First-principles data

Q: What does PBEsol on HSE06 geometries give for a Rh-for-Si substitution (Rh_Si) in 4H-SiC (4H polytype, charge -2, spin 3/2, on the hexagonal site of Si, about C3v symmetry, nucleus: Si with 4 C at 1.83 to 1.90 Å, 3.08 Å from the atom with the most spin, mean of 3 alike) (remark: the isotropic part lacks core polarization)?
A: The isotropic ²⁹Si hyperfine coupling a is -4.24 MHz and the axial ²⁹Si hyperfine coupling b (A∥ = a + 2b) is 0.20 MHz.

Task: estimate the PBEsol on HSE06 geometries result for Te on Si's site next to interstitial F in diamond cubic Si (Fd-3m) (charge 0, spin 1/2, about C3v symmetry, nucleus: Si with 4 Si at 2.35 to 2.36 Å, 3.68 Å from the atom with the most spin, mean of 6 alike) (remark: the cell is far too small for this state; sensitive to the k-mesh; the isotropic part lacks core polarization).
Answer: isotropic ²⁹Si hyperfine coupling a -11.0 MHz and axial ²⁹Si hyperfine coupling b (A∥ = a + 2b) -0.47 MHz